Task: estimate the DFT (LDA) result for the (001) surface of C49 TiSi2 (space group Cmcm) (9.0 Å film).
Answer: mean density of states in a window of roughly ±0.2 eV centred on E$_F$ 0.342 states/eV per atom

Q: What does DFT-PBE give for a sheet of NbSSe (space group P63mc) (1 layer)?
A: The mean density of states in a window of roughly ±0.2 eV centred on E$_F$ is 0.906 states/eV per atom.